Computed values

barium titanate (BaTiO3) [I-43m, No. 217]
functional: r2SCAN
computed band gap: 2.59 eV
measured: BaTiO3 (perovskite): band gap = 3.4 eV (thermal gap (electron-hole ionisation enthalpy), extrapolated to 0 K)